DFT results

Q: What does r2SCAN+rVV10 give for the reaction Ca-O + H2 → Ca-H + H-O of one molecule with one Ca-O bond in amorphous CaMgSi2O6 (at one 2.33 Å bond picked as typical, with the attacked Ca bonded to 8 O, and the leaving O to 1 Si, 1 Mg and 2 Ca at angles of 84°, 91° and 140° to the bond, at the transition state) (remark: a learned potential made the glass; other bonds change too)?
A: The q<sub>Bader</sub>(attacked Ca) is 1.63 e, the Bader charge q(O) of the leaving atom is -1.49 e, the q<sub>Bader</sub>(attacking H of the molecule) is -0.54 e and the Bader charge of the transferred hydrogen is 0.45 e.